Computed values

Task: estimate the r2SCAN+rVV10 with HSE06 band edges result for Fm-3m BaTe(100) on P-421m BaSe3(100), fit 2.
Answer: barrier height for holes going from BaTe to BaSe3 0.344 eV and barrier height for electrons going from BaSe3 to BaTe 0.530 eV

Task: estimate the r2SCAN+rVV10 with HSE06 band edges result for Fd-3m Si(100) on P4/nmm WO3(001).
Answer: barrier height for holes going from Si to WO3 2.28 eV and barrier height for electrons going from WO3 to Si 1.73 eV

Task: estimate the r2SCAN+rVV10 with HSE06 band edges result for the cubic MgS(100)/tetragonal LiOH(001) interface.
Answer: barrier height for holes going from MgS to LiOH 2.94 eV and barrier height for electrons going from LiOH to MgS 0.591 eV

Task: estimate the r2SCAN+rVV10 with HSE06 band edges result for P63/mmc BN(0001) on I41/a BaAu2O4(110).
Answer: barrier height for holes going from BN to BaAu2O4 -0.640 eV and barrier height for electrons going from BaAu2O4 to BN 1.87 eV

Task: estimate the r2SCAN+rVV10 with HSE06 band edges result for the orthorhombic BaTiO3(100)/rhombohedral Cs2O(10-14) interface.
Answer: barrier height for holes going from BaTiO3 to Cs2O -1.09 eV and barrier height for electrons going from Cs2O to BaTiO3 0.162 eV

Task: estimate the r2SCAN+rVV10 with HSE06 band edges result for Fm-3m NiO(100) on F-43m CdS(100).
Answer: barrier height for holes going from NiO to CdS 0.120 eV and barrier height for electrons going from CdS to NiO 2.64 eV

Task: estimate the r2SCAN+rVV10 with HSE06 band edges result for the tetragonal Ba2SnO4(001)/tetragonal BaTiO3(110) interface, fit 2.
Answer: barrier height for holes going from Ba2SnO4 to BaTiO3 0.807 eV and barrier height for electrons going from BaTiO3 to Ba2SnO4 1.94 eV

Q: What does r2SCAN+rVV10 with HSE06 band edges give for the tetragonal YVO4(100)/monoclinic HgCdO2(100) interface?
A: The barrier height for holes going from YVO4 to HgCdO2 is -1.24 eV and the barrier height for electrons going from HgCdO2 to YVO4 is 1.37 eV.

Q: What does r2SCAN+rVV10 with HSE06 band edges give for the cubic Pr2O3(100)/orthorhombic La2TiO5(010) interface (remark: 4f levels left out)?
A: The barrier height for holes going from Pr2O3 to La2TiO5 is -0.0486 eV and the barrier height for electrons going from La2TiO5 to Pr2O3 is -0.0990 eV.

Q: What does r2SCAN+rVV10 with HSE06 band edges give for the orthorhombic Sr2Si(100)/orthorhombic YCrO3(110) interface?
A: The barrier height for holes going from Sr2Si to YCrO3 is 1.98 eV and the barrier height for electrons going from YCrO3 to Sr2Si is -1.66 eV.

Q: What does r2SCAN+rVV10 with HSE06 band edges give for Fm-3m KI(100) on I4/mmm Ba2HfS4(001)?
A: The barrier height for holes going from KI to Ba2HfS4 is -1.14 eV and the barrier height for electrons going from Ba2HfS4 to KI is 1.95 eV.

Task: estimate the r2SCAN+rVV10 with HSE06 band edges result for Cmc21 Ge2ON2(110) on R-3c NaNO3(10-14), fit 2.
Answer: barrier height for holes going from Ge2ON2 to NaNO3 1.09 eV and barrier height for electrons going from NaNO3 to Ge2ON2 0.416 eV

Q: What does r2SCAN+rVV10 with HSE06 band edges give for the rhombohedral Bi2Te3(0001)/trigonal La2O3(0001) interface?
A: The barrier height for holes going from Bi2Te3 to La2O3 is 0.962 eV and the barrier height for electrons going from La2O3 to Bi2Te3 is -4.05 eV.

Q: What does r2SCAN+rVV10 with HSE06 band edges give for the tetragonal Cs2HgO2(001)/cubic SrZrO3(100) interface?
A: The barrier height for holes going from Cs2HgO2 to SrZrO3 is -1.13 eV and the barrier height for electrons going from SrZrO3 to Cs2HgO2 is -2.57 eV.

Task: estimate the r2SCAN+rVV10 with HSE06 band edges result for Pmc21 AlGaN2(010) [wurtzite (10-10)] on Pn-3m Cu2O(111).
Answer: barrier height for holes going from AlGaN2 to Cu2O -1.13 eV and barrier height for electrons going from Cu2O to AlGaN2 1.30 eV

Task: estimate the r2SCAN+rVV10 with HSE06 band edges result for the tetragonal BaMoO4(101)/tetragonal Bi2O2Se(112) interface.
Answer: barrier height for holes going from BaMoO4 to Bi2O2Se -2.67 eV and barrier height for electrons going from Bi2O2Se to BaMoO4 1.91 eV